First-principles data

(1 0 1) Cu$_{4}$HfY surface [P4/mmm, tetragonal], film thickness 9.3 Å by HSE12s => work function 4.18 eV
PdCu2 [I4/mmm], (001) surface, 8.9 Å film by r2SCAN meta-GGA => work function 4.41 eV
(0 1 0) Pd$_{4}$Te surface [Fdd2, orthorhombic], film thickness 6.6 Å by GGA-PBEsol => work function 4.61 eV
(0 0 1) NiSbTe surface [P2$_{1}$3, cubic], film thickness 9.4 Å by MS-PBEl => work function 4.41 eV
AuCuSi [F-43m], (110) surface, 6.1 Å film by HSE06 hybrid DFT => work function 4.62 eV
PdZr$_{6}$Se$_{2}$, film with its surfaces parallel to the (10$\bar{1}$0) planes, ca. 13 Å thick, in the ordered crystal's own setting, outermost Zr sites occupied by Sn by r2SCAN meta-GGA => work function 4.38 eV
(10$\bar{1}$0) Sc$_{2}$MgN surface [P6$_{3}$/mmc, hexagonal], film thickness 11.1 Å by r2SCAN meta-GGA => work function 3.11 eV
(10$\bar{1}$0) Zn$_{6}$Ti$_{2}$Sc surface [P6/mmm, hexagonal], film thickness 12.7 Å by HSE06 hybrid DFT => work function 4.62 eV
(1 0 1) W$_{4}$V$_{5}$Nb surface [P4/mmm, tetragonal], film thickness 12.0 Å by r2SCAN meta-GGA => work function 3.94 eV
(0 1 0) Co$_{2}$YLa surface [Amm2, orthorhombic], film thickness 8.0 Å by GGA-PBEsol => work function 3.00 eV
La4Sc [I4/mmm], (110) surface, 5.1 Å film by GGA-PBEsol => work function 2.99 eV
(1 1 0) AlGa$_{2}$Ni$_{3}$ surface [P4/mmm, tetragonal], film thickness 4.0 Å by GGA-PBEsol => work function 4.87 eV
La$_{4}$Ca$_{3}$, film with its surfaces parallel to the (101) planes, slab thickness ca. 11 Å, Miller indices {771} in the underlying cubic lattice, Li substitution at the outermost Ca positions by r2SCAN meta-GGA => work function 2.84 eV
(1 0 0) Sn$_{2}$Zn$_{2}$Sr surface [P2$_{1}$/m, monoclinic], film thickness 9.4 Å by HSEsol => work function 3.86 eV
NiCoGe, film with its surfaces parallel to the (10$\bar{1}$0) planes, ca. 11 Å thick, in the ordered crystal's own setting, outermost Co sites occupied by Ir by HSE06 hybrid DFT (remark: doubtful) => work function 4.84 eV
(1 1 0) Ga$_{4}$Rh$_{5}$Fe surface [P4/mmm, tetragonal], film thickness 6.3 Å by r2SCAN meta-GGA => work function 4.83 eV
MgLa3Al2 [P4/mmm], (110) surface, 7.9 Å film by r2SCAN meta-GGA => work function 3.14 eV
In$_{3}$Au$_{2}$, film with its surfaces parallel to the (0001) planes, ~13 Å thick, outermost In replaced by Sn by HSE06 hybrid DFT => work function 3.96 eV
Zn$_{3}$NiZr$_{2}$, film with its surfaces parallel to the (10$\bar{1}$0) planes, ca. 9 Å thick, in the ordered crystal's own setting, outermost Zn sites occupied by Ag by HSE12 (remark: doubtful) => work function 3.66 eV
HfZr3VN5 [I4mm], (110) surface, 4.5 Å film by GGA-PBEsol (remark: not the ground state) => work function 2.78 eV
(1 1 0) Al$_{4}$NiPtRu$_{2}$ surface [P4/mmm, tetragonal], film thickness 8.5 Å by HSE12 => work function 4.95 eV
(1 1 0) Al$_{2}$MnV surface [F$\bar{4}$3m, cubic], film thickness 8.3 Å by r2SCAN meta-GGA (remark: doubtful) => work function 4.39 eV
(1 0 1) Cu$_{2}$Ba$_{3}$O$_{6}$ surface [I4/mmm, tetragonal], film thickness 7.7 Å by vdW-DF-cx => work function 4.27 eV
CoSeS [P3m1, trigonal], two-dimensional (2D) nanosheet, 1-layer slab by TM (remark: doubtful) => work function 5.33 eV